First-principles data

Task: estimate the r2SCAN+U result for tetragonal sodium tetrafluoroferrate(III) (I4₁/a, no. 88).
Answer: calculated smallest direct band-gap energy E_g,dir 4.35 eV